Hf3ZrN2 [C2/m], F substituting for N (next to 4 Hf and 2 Zr), 1 in 12; r²SCAN+rVV10; ΔE_sub: 0.3 eV